DFT results

CuAu-ordered GaSb0.5As0.5, (110) biaxial strain, ε∥ = +1.6%, ε⊥ = 0
functional: MACE-MPA-0 (machine-learned potential)
energy relative to the unstrained cell: 4.767 meV/atom
mean in-plane stress, positive in tension: 1.716 GPa

TiTaWCo9 in P3m1, -2.4% uniaxial strain along [0001]
functional: PET-OMat-S (machine-learned potential)
energy relative to the unstrained cell: 8.656 meV/atom
uniaxial stress, positive in tension: -10.07 GPa

CoNiSi4 in C2/m, +3% biaxial strain in the (001) plane
functional: GFN1-xTB (tight binding)
energy relative to the unstrained cell: 8.843 meV/atom
mean in-plane stress, positive in tension: 3.232 GPa

zinc-blende SiGe in F-43m, +0.8% biaxial strain in the (110) plane
functional: MS2
energy relative to the unstrained cell: 1.936 meV/atom
mean in-plane stress, positive in tension: 1.613 GPa

titanium tungsten oxide TiWO5 in Pm, No. 6, uniaxial [001] strain of -2.4%
functional: GGA-PBEsol
energy relative to the unstrained cell: 4.215 meV/atom
uniaxial stress, positive in tension: -4.554 GPa

ordered AlP0.5As0.5 in P3m1, No. 156, biaxially strained by +2.4% in the (0001) plane
functional: PET-MAD-S 1.6 (machine-learned potential)
energy relative to the unstrained cell: 13.23 meV/atom
mean in-plane stress, positive in tension: 3.923 GPa

calcium manganese iron phosphide CaMnFeP2 in I-4m2, No. 119, biaxially strained by -1% in the (001) plane
functional: PET-OMat-S (machine-learned potential)
energy relative to the unstrained cell: 2.598 meV/atom
mean in-plane stress, positive in tension: -2.860 GPa

In3GaAsSb3 in Pmm2, No. 25, +3.6% [100]/[010] shear strain
functional: GGA-PBE
energy relative to the unstrained cell: 1.918 meV/atom
shear stress: 0.530 GPa

Ga4TeSeS2 in P3m1, No. 156, (0001) biaxial strain, ε∥ = +1.6%, ε⊥ = 0
functional: LDA
energy relative to the unstrained cell: 4.497 meV/atom
mean in-plane stress, positive in tension: 1.825 GPa

C2Si3 in Cm, No. 8, uniaxial [100] strain of -2.4%
functional: MACE-MPA-0 (machine-learned potential)
energy relative to the unstrained cell: 4.530 meV/atom
uniaxial stress, positive in tension: -5.148 GPa

cesium platinum carbide Cs2PtC2 in P-3m1, No. 164, (10-10) biaxial strain, ε∥ = -2.25%, ε⊥ = 0
functional: r²SCAN
energy relative to the unstrained cell: 16.77 meV/atom
mean in-plane stress, positive in tension: -4.272 GPa

Si2GeO6 in C222, No. 21, (100) biaxial strain, ε∥ = +2%, ε⊥ = 0
functional: rigid-ion Morse (force field)
energy relative to the unstrained cell: 10.56 meV/atom
mean in-plane stress, positive in tension: 5.498 GPa

wurtzite GaN in P63mc, +1.5% biaxial strain in the (11-20) plane
functional: GGA-PBEsol
energy relative to the unstrained cell: 5.309 meV/atom

Ga3Al3N4P2 in Cm, -3.6% biaxial strain in the (001) plane
functional: PET-MAD-S 1.6 (machine-learned potential)
energy relative to the unstrained cell: 28.14 meV/atom
mean in-plane stress, positive in tension: -9.517 GPa

hafnium oxide HfO2 in C2/m, No. 12, (100) biaxial strain, ε∥ = +1.6%, ε⊥ = 0
functional: r²SCAN
energy relative to the unstrained cell: 9.274 meV/atom
mean in-plane stress, positive in tension: 6.576 GPa

Cd8SSeTe6 in Pmm2, No. 25, biaxially strained by -1% in the (100) plane
functional: PET-OMAD-S (machine-learned potential)
energy relative to the unstrained cell: 1.392 meV/atom
mean in-plane stress, positive in tension: -0.679 GPa

SiO2 in I4/mmm, No. 139, uniaxial [100] strain of -3%
functional: r²SCAN
energy relative to the unstrained cell: 0.571 meV/atom
uniaxial stress, positive in tension: -0.460 GPa

C15 KBi2, biaxially strained by +2.4% in the (001) plane
functional: PBE+D3(BJ)
remark: doubtful: the k-mesh, or the interpolation on it, may be too coarse
energy relative to the unstrained cell: 1.197 meV/atom
mean in-plane stress, positive in tension: 0.549 GPa

iron oxide Fe2O3 in R-3c, No. 167, biaxially strained by -1.5% in the (0001) plane
functional: MACE-MPA-0 (machine-learned potential)
energy relative to the unstrained cell: 4.594 meV/atom
mean in-plane stress, positive in tension: -4.454 GPa

La2YLuO6 in Pm, +1.6% biaxial strain in the (100) plane
functional: GGA-PBE
energy relative to the unstrained cell: 5.129 meV/atom
mean in-plane stress, positive in tension: 3.322 GPa

cubic BaTiO3 in Pm-3m, No. 221, biaxially strained by +0.8% in the (001) plane
functional: revPBE
energy relative to the unstrained cell: 1.505 meV/atom
mean in-plane stress, positive in tension: 2.267 GPa

InAlPAs in Pmm2, +2.4% biaxial strain in the (001) plane, other dimensions held
functional: GGA-PBE
energy relative to the unstrained cell: 12.20 meV/atom
mean in-plane stress, positive in tension: 3.109 GPa

CaHgOS in P63mc, -1.6% biaxial strain in the (0001) plane
functional: LDA
energy relative to the unstrained cell: 3.695 meV/atom
mean in-plane stress, positive in tension: -1.966 GPa

intermetallic CrAl5 in P6322, No. 182, biaxially strained by +1.5% in the (0001) plane
functional: MACE-MPA-0 (machine-learned potential)
energy relative to the unstrained cell: 3.558 meV/atom
mean in-plane stress, positive in tension: 2.490 GPa